{"formula": "Ni3Si", "sg": "Pm-3m", "case": "I trapped at a vacancy of Si, I next to 12 Ni", "xc": "DFT (r2SCAN)", "shortest I-Ni distance [Å]": 2.55, "distance of I from the nearest ideal Si site (a vacated one) [Å]": 0.00}